Computed values

compound	symmetry	theory	result
AgZn3Al	Cm	r2SCAN meta-GGA	absorption of a small sphere in water (400 to 700 nm) 8.3 μm²/μm³; absorption of a small sphere in water (700 to 1350 nm) 1.6 μm²/μm³
BiCeLiS4	Imma, no. 74	r2SCAN+rVV10 shifted to the HSE06 gap	refractive index at 589 nm (along a) 2.95; refractive index at 589 nm (along b) 3.09; refractive index at 589 nm (along c) 3.16
Y3Fe7Si2	R-3m	r2SCAN meta-GGA	nearest neighbours (Fe–Si) 2.40 Å; nearest neighbours (Fe–Fe) 2.56 Å; nearest neighbours (Y–Fe) 3.00 Å; nearest neighbours (Y–Si) 3.00 Å
In3Cu2Zr3	P-62m, no. 189	r2SCAN meta-GGA	bulk modulus 109 GPa